Task: estimate the r2SCAN+rVV10 result for the clean TaC(100) surface with an adsorbed Ti_5 cluster (lowest-energy geometry found, no chemical reaction with the support) (remark: this method missed its lab check).
Answer: E$_{b}$/n relative to isolated adatoms (positive = attractive) 0.89 eV, dissociation energy for loss of one atom as an isolated adatom 0.82 eV, ΔE per atom relative to bulk metal 0.42 eV, energy released per atom on forming the adsorbed cluster from free gas-phase atoms (positive if exothermic) 4.45 eV and energy cost of dividing into two surface-bound clusters with 3 and 2 atoms 1.77 eV

Q: What does r2SCAN+rVV10 give for one In atom on free-standing monolayer 1H-WSe2 with two Se vacancies, one in each face and as close as they can be (remark: not checked against measurements; the saddle is unconfirmed)?
A: The penetration barrier through the sheet from the landing site is 3.19 eV.

Q: What does optB88-vdW on rev-vdW-DF2 geometries give for an ordered monolayer of the phosphonic acid C10H6F17O3P (R-PO(OH)2 → RPO3H* + H*, R = 1H,1H,2H,2H-perfluorodecyl, H* on a surface anion) on bare monoclinic HfO2(001) (3.79 molecules per nm², 1 per cell) (remark: not checked against measurements; includes a rearrangement of the surface)?
A: The grafting energy per molecule from the vapour onto the ungrafted surface (favourable when negative) is -4.80 eV.

Q: What does B2GP-PLYP-D3(BJ)//ωB97X-D3(BJ) give for the gas-phase dissociative electron attachment e⁻ + IrCp(PF3) → IrCp + PF3⁻ (remark: not checked against measurements; a ground state's spin is unsure)?
A: The 0 K thermochemical limit for the reaction is 3.36 eV.

Task: estimate the HSE06-D3//r2SCAN+rVV10 result for adsorbed Si$_{2}$H$_{6}$ on a bare monoclinic ZrO$_{2}$ ($\bar{1}$11) surface (coverage 0.75 per nm², reacted: split into SiH3 (on O) and SiH3 (on Zr), 1 Si-Si bond opened) (remark: not checked against measurements; other products may be lower).
Answer: reactive adsorption energy from the gas (negative if exothermic) -1.65 eV

Q: What does RPBE + defect scattering theory give for a Zr$_\text{Ag}$ center in silver in Fm$\bar{3}$m?
A: The residual resistivity increase per at.% of defects, dilute limit is 13.1 μΩ cm per at.%.

Q: What does DFT-r2SCAN give for N_O in amorphous In-Ga-Zn-O (In:Ga:Zn = 2:3:1) (net charge 0, bond distances: N-Ga 1.92 Å, N-In 2.11/2.18 Å) (remark: a learned potential made the glass)?
A: The Bader partial charge on that nitrogen is -1.11 e.

Q: What does r2SCAN ΔSCF on HSE06 geometries give for a P atom (bonded to 4 In at 2.58 to 2.67 Å; 1.8 Å into the InP from the interface) in a stack of HfO2 on In-terminated InP(001) (remark: atoms' shifts narrowly missed their lab check; one small model of the interface)?
A: The E$_{B}$ − ⟨E$_{B}$⟩ for P 2p (average taken inside the InP) is 0.07 eV.

Task: estimate the transition-state theory on r2SCAN+rVV10 result for (dimethylamino)dimethyl(3,3,3-trifluoropropyl)silane adsorbed on clean (110) surface of tungsten (supercell area of 1.13 nm²).
Answer: activation energy for molecular desorption from the Arrhenius equation at 250 °C 1.50 eV, log10(A$_{des}$ / s⁻¹) for molecular desorption at 250 °C 20.1, log10(k$_{des}$/s⁻¹) for molecular desorption at 150 °C 2.3, log10(k$_{des}$/s⁻¹) for molecular desorption at 250 °C 5.7, log10(k$_{des}$/s⁻¹) for molecular desorption at 350 °C 8.0 and log10(k$_{des}$/s⁻¹) for molecular desorption at 450 °C 9.6

Q: What does LAK give for interstitial H in a stack of amorphous SiO$_{2}$ between Ru(0001) electrodes with 1.1 more O per nm² (1.1 angstrom from the electrode's outer atomic plane at interface no. 1, 10.5×10¹³ per square centimetre) (remark: one site in one model)?
A: The defect-induced gain in Bader electrons of the electrode is -0.35 and the atoms-in-molecules (AIM) net charge on the hydrogen atom is -0.35 e.

Task: estimate the HSE06 + transition-state theory with a kT/h prefactor result for threefold-coordinated Si with back bonds to one Ge, one O and one Si near the interface of HfO$_{2}$/SiO$_{2}$ on Si-strained Si$_{0.5}$Ge$_{0.5}$(001) (0.4 Å into the Si0.5Ge0.5 from interface 4, the lower (001) face of Si0.5Ge0.5 against SiO2, total charge 0, reaction: Si-H → bare Si + H in a nearby bond) (remark: one path at one site in one model; the bonds that change differ from those named; this method missed its lab check).
Answer: log10 of the zero-point-energy-corrected forward reaction frequency in Hz (s⁻¹) at 125 °C -22.2, log10 of the zero-point-energy-corrected forward reaction frequency in Hz (s⁻¹) at 400 °C -7.6, log10 of the reverse-reaction rate per second with zero-point vibrational energy correction, 125 °C 1.1 and log10 of the reverse-reaction rate per second with zero-point vibrational energy correction, 400 °C 6.2

Task: estimate the r2SCAN+rVV10 result for the band of the scissor of NH2 bonded to Mo (one mode per cell) at the reacting site after the step N-MoF5* + NH3 → N-MoF4(NH2)* + HF (earlier: MoF6 binds at N-H and loses F as HF; one surface proton had also moved) on β-Si$_{3}$N$_{4}$(0001) with 6.0 NH$_{2}$/nm² and 6.0 NH/nm² (simulation cell of 1.5 nm²) (remark: such values missed their lab check in r2SCAN+rVV10; the product may have lower forms).
Answer: harmonic wavenumber 1520 1/cm and harmonic band position after H → D exchange 1144 1/cm

Q: What does HSE06+rVV10 on r2SCAN+rVV10 geometries give for isolated Pd atom on free-standing monolayer 1H-MoS$_{2}$ stretched biaxially by 6%, with two closest-spaced S vacancies on opposite faces (remark: the same calculation in r2SCAN+rVV10 missed its lab check)?
A: The binding strength at the deepest site, measured from the isolated atom (positive if bound) is 4.61 eV, the transition-state energy for penetration relative to the free atom is -4.81 eV, the lowest-energy-site energy with respect to an adatom on the pristine monolayer is -2.12 eV and the transition-state energy of through-layer migration, adatom on the pristine layer as reference is -2.32 eV.

Q: What does DFT-r2SCAN give for wurtzite GaN co-doped with Zn (33.3% of cation sites) and Ta (16.7% of cation sites) (fully relaxed, one Ga$_{24}$Zn$_{16}$Ta$_{8}$N$_{48}$ SQS, uniform switching through the layered hexagonal (P6_3/mmc) structure) (remark: not checked against measurements)?
A: The polarisation switching barrier is 220.4 meV per formula unit, the ΔE between final and initial polarization states, E$_{final}$ − E$_{initial}$, with dopants kept on their original sites is -7.0 meV per formula unit and the P$_{s}$ = ΔP/2 along the c axis is 120.9 μC/cm2.

Q: What does ωB97M-V/C-PCM//B3LYP-D4 give for Ge–O bond cleavage in Ge(OH)$_{3}$-OGe(OH)$_{3}$ (a cluster model of GeO$_{2}$) by HF in aqueous solution (3 added explicit waters, c(etchant) = 1 mol/L, along the associative path) (remark: this method missed its lab check)?
A: The effective activation Gibbs energy at 25 °C (maximum rise above the lowest preceding minimum, reactants included) is 34.0 kJ mol⁻¹ and the log10 k (Eyring, per bond, k in s⁻¹, 25 °C, 1 M etchant) is 6.8.

Task: estimate the scalar-relativistic ωB97M-V result for a neutral Li atom interacting with a neutral Zn atom in vacuum (lowest-lying state found, measured from the free-atom dissociation limit) (remark: not checked against measurements).
Answer: pair interaction energy at an interatomic distance of 0.3 Å 750.5 eV, pair interaction energy at an interatomic distance of 0.35 Å 513.2 eV, pair interaction energy at an interatomic distance of 0.4 Å 366.9 eV, pair interaction energy at an interatomic distance of 0.45 Å 271.5 eV, pair interaction energy at an interatomic distance of 0.5 Å 205.5 eV and pair interaction energy at an interatomic distance of 0.6 Å 121.0 eV

Q: What does r2SCAN + SOC give for β-LiPb (relaxed using the r2SCAN functional) (remark: the lattice has imaginary phonons at 295 K in one or more functionals)?
A: The mean Fermi velocity v$_{F}$ is 12.8 ×10⁵ m/s.

Task: estimate the r2SCAN on HSE06 geometries result for N on O's site next to interstitial Cu in alpha-quartz SiO2 in P3221 (charge -1, spin 1/2, about C1 symmetry, nucleus: O with 2 Si at 1.60 to 1.74 Å and 1 Cu at 2.36 Å, 2.36 Å from the atom with the most spin) (remark: this charge is never the stable one; in a test radical the isotropic part was over 25% off the all-electron value).
Answer: Fermi contact hyperfine coupling a$_{iso}$ of ¹⁷O -166 MHz and ¹⁷O anisotropic hfi parameter (A∥ − a)/2 -27.2 MHz

Task: estimate the DFT-r2SCAN result for an ordered alloy with Be on 1 of 16 Si sites in Si in Fd-3m (neutral Si15Be cell of symmetry F-43m, in shear on (111) along [11-2], other stresses relaxed) (remark: on a k-mesh that may miss the band edges).
Answer: calculated HOMO–LUMO gap under 38.5% shear strain (zero if the impurity introduces free carriers) 0.00 eV and calculated HOMO–LUMO gap under 42% shear strain (zero if the impurity introduces free carriers) 0.00 eV

Task: estimate the r2SCAN-D4/SMD//B3LYP-D4 result for the aqueous etch step in which water breaks the Si-H bond of SiGe (modeled as the cluster Si(GeH$_{3}$)$_{2}$(OH)-H) (+3 explicit H2O, pure H2O, direct, no adduct, not the lowest path found) (remark: this method missed its lab check).
Answer: effective activation Gibbs energy at 25 °C (maximum rise above the lowest preceding minimum, reactants included) 87.6 kJ mol⁻¹

Q: What does scalar-relativistic r2SCAN give for an isolated pair of neutral He and Ge atoms (lowest electronic state found, spin-unrestricted)?
A: The mean-square total spin ⟨S²⟩ at a distance of 0.07 Å is 2.01, the mean-square total spin ⟨S²⟩ at a distance of 0.1 Å is 2.01, the mean-square total spin ⟨S²⟩ at a distance of 0.125 Å is 2.01, the mean-square total spin ⟨S²⟩ at a distance of 0.15 Å is 2.01, the mean-square total spin ⟨S²⟩ at a distance of 0.2 Å is 2.01 and the mean-square total spin ⟨S²⟩ at a distance of 0.25 Å is 2.01.

Task: estimate the r2SCAN+rVV10 result for t-phase (P42/nmc) HfO$_{2}$ with Y dopants on 6.25% of cation sites and both compensating (1.56%) and uncompensated (1.56%) vacancies on the O sublattice (fully relaxed, single Hf$_{30}$Y$_{2}$O$_{62}$ SQS) (remark: this method missed its lab check; the tetragonal cell is distorted, and is tetragonal only on average; the atoms moved further after the cell was relaxed, which leaves some stress).
Answer: one third of the trace of the static dielectric tensor at fixed strain 32.9, lowest principal static κ at fixed strain 20.3, intermediate principal static dielectric constant at constant strain 34.8 and maximum principal value of the clamped static dielectric tensor (constant strain) 43.6

Task: estimate the DFT-HSE06 result for a N$_\text{C}$ center in 3C-silicon carbide (each chemical potential set to the energy per atom of the pure element) (remark: not checked against measurements).
Answer: formation energy for E$_{F}$ in the middle of the band gap -1.59 eV, defect charge state q (E$_{F}$ at midgap) 1 e and formation energy E$_{f}$ of the defect with charge +1 for a Fermi level at the top of the valence band -2.71 eV

Task: estimate the PBE0-D3(BJ)//ωB97X-D3(BJ) result for the gas-phase dissociative ionization e⁻ + InEt2Cl → InEt2 + Cl⁺ + 2 e⁻ (remark: not checked against measurements).
Answer: 0 K thermochemical limit for the reaction 17.27 eV

Q: What does r2SCAN+rVV10 give for wurtzite GaN with substitutional Zn on 18.8% of cations, charge-compensated by N vacancies on 6.25% of the N sublattice (fully relaxed, single Ga$_{39}$Zn$_{9}$N$_{45}$ SQS) (remark: not checked against measurements)?
A: The a lattice parameter is 3.209 Å and the c-axis length is 5.216 Å.

Q: What does PBEsol on r2SCAN geometries give for sodium interstitial in amorphous Zr$_{2}$Al$_{2}$O$_{7}$ (E$_{F}$ − E$_{VBM}$ = E$_{g}$/2) (remark: not checked against measurements; a learned potential made the glass)?
A: The stable charge state q is 1 e.

Task: estimate the PBEsol ΔSCF on r2SCAN+rVV10 geometries result for a surface Mo atom (bonded to 10 Mo, and to Br of the adsorbate; level with the adsorbate-free surface's top heavy atom; one of 4 alike) beside intact adsorbed HfBr4 on pristine molybdenum (110) substrate (adsorbed at a surface density of 0.89 × 10¹⁴ per cm²) (remark: its lab check passed, but had no case like this; partly dissociated, with a bond stretched by over 18%).
Answer: Fermi-referenced Mo 3d5/2 XPS binding energy calibrated to a single measured peak 227.68 eV and binding energy offset of the molybdenum 3d5/2 photoemission peak from the substrate's own peak -0.22 eV

Q: What does r2SCAN+rVV10 give for one Al atom on free-standing monolayer 1H-WSe2 with O in place of one Se of the upper face (at the transition state for passing through)?
A: The height relative to the layer mid-plane (negative below) is -0.77 Å, the Al Bader charge is 2.11 e, the Hirshfeld spin population of Al, N↑ − N↓ is 0.08 Bohr magnetons, the net spin magnetization is 1 Bohr magnetons, the minimum Al–Se separation is 2.23 Å and the minimum Al–W separation is 2.45 Å.

Q: What does r2SCAN + Boltzmann transport with a constant mean free path give for HfPtAl in P$\bar{6}$2c (relaxed using the r2SCAN functional) (remark: this method missed its lab check; so anisotropic that a polycrystal's value can lie far from the mean)?
A: The apparent charge-carrier density from the modulus of the mean Hall constant at 295 K is 0.654 ×10²² cm⁻³ and the μ$_{Hall}$/ℓ (T = 295 K, MFP ℓ in nm) is 3.36 cm²/(V s).

Task: estimate the rev-vdW-DF2 result for C$_{2}$H$_{5}$ adsorbed on CoSi(100) exposing both Co and Si atoms.
Answer: Bader charge on the adsorbate (net) -0.61 e, adsorption-induced work function change at a coverage of one adsorbate per 1.17 nm² -0.30 eV and ω$_{max}$ of the adsorbate (harmonic) 2999 1/cm

Q: What does optB88-vdW on rev-vdW-DF2 geometries give for an ordered monolayer of the carboxylic acid C11H5F17O2 (R-COOH → RCOO* + H*, R = 1H,1H,2H,2H-perfluorodecyl, H* on a surface anion) on unfunctionalized Cu$_{2}$O(111) (2.15 × 10¹⁴ molecules/cm², 2 per cell) (remark: this kind of calculation missed its lab check; such changes were mostly too negative; a non-stoichiometric surface may be more stable; protons moved, so the layer isn't quite the equation's product; includes a rearrangement of the surface)?
A: The work function shift ΔΦ on coating (vacuum-level step, excluding band bending) is 0.04 eV.

Q: What does DFT-r2SCAN give for a Ga atom (bonded to 5 O; 3.78 Å from the defect) at interstitial H (charge +1; as a hydroxyl; nearest metals In at 2.5 Å, In at 2.7 Å, In at 2.7 Å, In at 2.9 Å and In at 3.0 Å) in amorphous InGaO_x (In/Ga = 3/1) (remark: not checked against measurements; a learned potential made the glass; includes a lasting rearrangement of the glass; without the cell's charged background, about 0.2 eV higher per unit of positive charge; with the core hole its sign may differ)?
A: The Ga 1s binding energy shift in the initial-state approximation, relative to the Ga mean in the pristine film is -0.14 eV and the initial-state Ga 1s core-level shift (CLS) from the same atom's binding energy in the pristine structure is 0.10 eV.